Simulation summary

Crystal  Space group  Case  Method  Remark  Result
amorphous In-Ga-Zn-O (In:Ga:Zn = 1:1:2)  -  Zn atom (bonded to 4 O; 3.90 Å from the defect) at an O vacancy holding one H (charge +1; as H on metal; the missing O was bonded to 2 In and 2 Zn; nearest metals Zn at 1.9 Å, In at 2.1 Å, In at 2.5 Å, Zn at 3.0 Å and Ga at 3.4 Å)  DFT-r2SCAN  not checked against measurements; a learned potential made the glass; without the cell's charged background, about 0.2 eV higher per unit of positive charge; with the core hole its sign may differ  initial-state ΔBE(Zn 1s) vs. the Zn mean in the defect-free film 0.40 eV; initial-state ΔBE(Zn 1s) vs. the same atom without the defect 0.04 eV
clean RuAl(110)  -  surface Ru atom (bonded to 6 Al and 4 Ru, and to Ta and Cl of the adsorbate; 0.1 Å above the adsorbate-free surface's top heavy atom; one of 2 alike) beside reacted TaCl5 (split into Cl4Ta (on Al and Ru) and Cl (on Al and Ru)), adsorbed at an areal density of 1.00/nm²  r²SCAN ΔSCF on r²SCAN+rVV10 geometries  its lab check passed, but had no case like this; other products may be lower  Ru 3d5/2 core-level shift with respect to the substrate line 0.54 eV; Ru 3d5/2 initial-state shift vs. the substrate line 0.51 eV; screening component of the substrate-referenced ruthenium 3d5/2 binding-energy shift 0.03 eV
amorphous In-Ga-Zn-O (In:Ga:Zn = 4:2:3)  -  H atom (of a hydroxyl; nearest O at 0.978 and 2.14 Å; its O has Zn at 2.02 Å (which has 3 O), Zn at 2.06 Å (5 O), In at 2.29 Å (5 O)) at interstitial H (charge -1; as a hydroxyl; nearest metals Zn at 2.3 Å, Zn at 2.3 Å, Zn at 2.5 Å, In at 2.7 Å and In at 3.1 Å)  DFT-r2SCAN  such values missed their lab check, which had only other elements; a learned potential made the glass; it may ionize in a larger cell; metals trap two of the electrons, and in HSE06 such forms are almost never as stable as charge +1  C_Q(²H) 0.259 MHz; quadrupolar asymmetry 0.01
L12 TiPt3  Pm-3m  r2SCAN structure  HSE06 + Boltzmann transport with a constant mean free path  not checked against measurements  [ρ(B) − ρ(0)]/ρ(0) (orbital, B ⊥ J, mean of three axes, Bλ = 100 T nm) 1.3 %; [ρ(B) − ρ(0)]/ρ(0) (orbital, B ⊥ J, mean of three axes, Bλ = 1000 T nm) 65 %; longitudinal orbital magnetoresistance Δρ/ρ at Bℓ = 100 T nm, averaged over three axes 0.19 %; longitudinal orbital magnetoresistance Δρ/ρ at Bℓ = 1000 T nm, averaged over three axes 4.1 %
amorphous Ta2O5 with 4.7 OH per nm²  -  reaction O-H* + MoCl5 → O-MoCl4* + HCl, 1.27 nm² cell, gas at 10 Pa  transition-state theory on rev-vdW-DF2//r²SCAN+rVV10  this method missed its lab check on sticking probabilities; a higher saddle may lie on the way; one patch of a glass that a learned potential made; other bonds change too; the slab has a lower form; with estimated vibrations  base-10 logarithm of the reverse rate coefficient in s⁻¹ at 250 °C 12.1; log10 of the reactive sticking probability at 250 °C 0.0
clean TiN(100)  -  reaction MoOCl4 → MoOCl3* + Cl*, surface cell area 1.16 nm², p = 10 Pa  transition-state theory on optB88-vdW//r²SCAN+rVV10  r2SCAN+rVV10 missed its lab check on sticking probabilities; other bonds change too; the adsorbed molecule has a nearly broken bond  Arrhenius activation energy for reaction from the adsorbed state (250 °C) 0.56 eV; log10 k_fwd (k_fwd in s⁻¹, adsorbed reactant) at 250 °C 7.2; log10(r_fwd / s⁻¹) per site at 250 °C, reverse reaction neglected 4.2
Rh(acac)3 adsorbed on Si-precovered Rh(111) (10.2 Si/nm²)  -  1.57 nm² cell, acac: acetylacetonate  RPBE//rev-vdW-DF2  the same calculation in rev-vdW-DF2 missed its lab check on clean surfaces  adsorbate binding energy (negative = attractive) 0.46 eV; coverage-induced change in adsorption energy from the clean surface (positive if weaker) -1.10 eV
Pca2₁ ZrO₂ with 3.12% Ca on cation sites, compensated by vacancies on 1.56% of O sites  -  (111) layer biaxially strained by 0%, one Zr₃₁CaO₆₃ quasirandom cell, no configurational averaging  r²SCAN+rVV10  -  V per cation 34.08 Å3; average polar anion displacement relative to the fluorite structure 0.275 angstrom; (σxx + σyy)/2 with z along the plane normal, tensile positive 0.1 GPa
Hf₀.₅Zr₀.₅O₂ with the monoclinic P21/c structure, La acceptors on 6.25% of the cation sublattice, O-site vacancies (1.56%) providing charge compensation  -  film constrained in plane to the (001) net of the polar phase, biaxially strained by 0%, own lowest-energy orientation, alloy modeled by one Hf₁₅Zr₁₅La₂O₆₃ SQS  DFT (LDA)  not checked against measurements  energy referenced to the polar Pca21 film -12.6 meV per formula unit
reaction Al(CH3)(Cp)* → Al(Cp)* + CH3* on Al/Ni-terminated NiAl(110)  -  -  rev-vdW-DF2  -  breaking Al-C bond distance at the TS 2.56 angstrom; magnitude of the TS imaginary frequency with the slab atoms held fixed 115 cm-1; q_Bader(ads) at the TS 0.11 e; ZPE difference between transition state and initial state 0.02 eV
clean W(110) surface  -  reaction C5HF6O2* + H2O → Hhfac + OH* at a full inhibitor layer of hexafluoroacetylacetone (enol) (bound by Hhfac → C5HO2F6* + ½ H2; 2.0 per nm²), surface cell area 1.48 nm², p = 10 Pa  transition-state theory on rev-vdW-DF2//r²SCAN+rVV10  r2SCAN+rVV10 missed its lab check on layers' densities and losses  Arrhenius activation energy for reaction from the adsorbed state (250 °C) 0.49 eV; log10 k_fwd (k_fwd in s⁻¹, adsorbed reactant) at 250 °C 7.6; base-10 logarithm of the reverse rate coefficient in s⁻¹ at 250 °C 12.4; −kB d ln k_des/d(1/T) of the gaseous product at 250 °C 3.08 eV; log10(k_des/s⁻¹) of the gaseous product at 250 °C -9.4; log10 of the reactive sticking probability at 250 °C -21.8
AlMe3 adsorbed on fluorinated rutile GeO2(110), with 5.6 terminal F and 5.6 bridging F per nm²  -  coverage 0.93 per nm², reacted: split into AlCH3 (on F and O) and C2H6 (unbound), 2 Al-C bonds opened and 1 C-C bond formed  r²SCAN+rVV10  electrons probably enter the slab's conduction band, so it's sensitive to the cell and method  closest bonding distance of adsorbate Al to surface O 1.99 angstrom; closest bonding distance of adsorbate Al to surface F 1.74 angstrom
S-substitutional Sn in freestanding ML 2H-MoS₂  -  -  r²SCAN+rVV10  such values missed their lab check  (2+/+) defect level above the top of the valence band -0.70 eV; (2+/+) defect level below the bottom of the conduction band 2.46 eV; position of the +2/+1 defect transition level relative to E_vac -6.86 eV; (+/0) defect level above the top of the valence band 0.17 eV; (+/0) defect level below the bottom of the conduction band 1.60 eV; position of the +1/0 defect transition level relative to E_vac -5.99 eV
native copper oxide modeled as Cu₂O(100) with 5.6 bridging OH nm⁻²  -  reaction Ru(tmm)(CO)3 → Ru(tmm)(CO)2* + CO (Ru(tmm)(CO)3 = tricarbonyl(trimethylenemethane)ruthenium) at a full inhibitor layer of bis(dimethylamino)dimethylsilane (bound by SiMe2(NMe2)2 + H* → SiC4H12N* + C2H7N; 1.4 per nm²), surface cell area 1.43 nm², p = 10 Pa  transition-state theory on optB88-vdW//r²SCAN+rVV10  not checked against measurements; with estimated vibrations  log10(net TOF / s⁻¹) at 150 °C, without competing reactions -14.6; log10(net TOF / s⁻¹) at 250 °C, without competing reactions -12.0; log10(net TOF / s⁻¹) at 350 °C, without competing reactions -10.3
amorphous In-Ga-Zn-O (In:Ga:Zn = 3:1:2)  -  O atom (bonded to 2 In and 1 Ga at 1.85 to 2.06 Å), melt-quench model no. 5, without defects  LAK on r²SCAN geometries  such values missed their lab check; a learned potential made the glass  oxygen-17 quadrupolar coupling C_Q 5.42 MHz
alpha-quartz silicon(IV) oxide  -  Sn_Si-V_O, total spin moment of 1 μB in the -1 charge state and 0 μB in the -2 charge state  DFT-HSE06  the same atoms are lower as another defect; such barriers missed their lab check, and real ones can be far lower  classical barrier to electron trapping by the defect in charge state -1, from configuration-coordinate curves 0.07 eV; Marcus-theory energy barrier to electron capture, initial charge -1 0.06 eV